Computed values

Al1 Ga1 In1 N3 [Pmn2₁]
functional: r2SCAN
electron effective mass: 0.19 mₑ